First-principles data

* Fe3Co2PtNi6 (Pm): EAM (force field) (remark: doubtful: it relaxed to a cell whose proportions differ from the given one's by over 8%) volume per atom 11 A^3/atom
* ScZr2Al (P4/mmm): optPBE-vdW (remark: doubtful: it includes the strain energy of another functional's geometry) E_f -0.3 eV atom⁻¹